First-principles data

TASK on r2SCAN geometries gives the prismatic stacking fault on (11-20) in zinc oxide (ZnO) (#186) (R = 1/2[1$\bar{1}$01], 31 Å between successive fault planes) (remark: not checked against measurements; a shift away from the gap comes only from the repetition) a theoretical BGN of -0.005 eV, a ΔE$_{VBM}$ (E$_{VBM}$ minus that of the perfect crystal) of 0.016 eV and a conduction band offset relative to the perfect crystal (positive upward) of 0.021 eV. DFT (r2SCAN) gives the inversion domain boundary of the type IDB* on (11-20) in InN (P63mc) (repeated every 30 Å) (remark: not checked against measurements; a shift away from the gap comes only from the repetition) a theoretical BGN of -0.008 eV, a ΔE$_{VBM}$ (E$_{VBM}$ minus that of the perfect crystal) of 0.004 eV and a conduction band offset relative to the perfect crystal (positive upward) of 0.012 eV. HSE06 on r2SCAN geometries predicts that the inversion domain boundary of the type IDB* on (11-20) in CdSe (P63mc) (after sliding sideways from the ideal structure, repeated every 30 Å) (remark: not checked against measurements; a shift away from the gap comes only from the repetition) has a theoretical BGN of -0.018 eV, a ΔE$_{VBM}$ (E$_{VBM}$ minus that of the perfect crystal) of 0.004 eV and a conduction band offset relative to the perfect crystal (positive upward) of 0.022 eV. DFT (r2SCAN) gives the coherent twin boundary on (111) in aluminum antimonide (AlSb) (#216) (rotation-type twin, equibiaxial in-plane tensile strain of 2%, twin-to-twin separation 36 Å) (remark: not checked against measurements; a shift away from the gap comes only from the repetition) a theoretical BGN of 0.049 eV, a ΔE$_{VBM}$ (E$_{VBM}$ minus that of the perfect crystal) of -0.003 eV and a conduction band offset relative to the perfect crystal (positive upward) of -0.051 eV. HSE06 on r2SCAN geometries predicts that the shifted antiphase boundary on (110) in boron phosphide (BP) (#216) (repeat distance 30 Å) (remark: not checked against measurements) has a theoretical BGN of 0.168 eV, a ΔE$_{VBM}$ (E$_{VBM}$ minus that of the perfect crystal) of 0.149 eV, a conduction band offset relative to the perfect crystal (positive upward) of -0.019 eV and a theoretical band gap of the perfect crystal of 1.960 eV. DFT (r2SCAN) gives the intrinsic stacking fault on (111) in silicon (Si) (#227) (ε$_⊥$ = +3% (tension positive), energies as enthalpies at the resulting constant normal stress, period 45 Å) (remark: not checked against measurements; a shift away from the gap comes only from the repetition) a theoretical BGN of 0.018 eV, a ΔE$_{VBM}$ (E$_{VBM}$ minus that of the perfect crystal) of 0.055 eV and a conduction band offset relative to the perfect crystal (positive upward) of 0.038 eV. DFT (r2SCAN) predicts that the extrinsic stacking fault on (0001) in gallium nitride (GaN) (#186) (repeat distance 54 Å) (remark: not checked against measurements) has a theoretical BGN of 0.118 eV, a ΔE$_{VBM}$ (E$_{VBM}$ minus that of the perfect crystal) of 0.063 eV and a conduction band offset relative to the perfect crystal (positive upward) of -0.054 eV. TASK on r2SCAN geometries gives the shifted antiphase boundary on (110) in gallium arsenide (GaAs) (#216) (with a lateral rigid-body shift off the ideal structure, periodically repeated every 30 Å) (remark: not checked against measurements; a shift away from the gap comes only from the repetition) a theoretical BGN of 0.149 eV, a ΔE$_{VBM}$ (E$_{VBM}$ minus that of the perfect crystal) of 0.172 eV and a conduction band offset relative to the perfect crystal (positive upward) of 0.022 eV.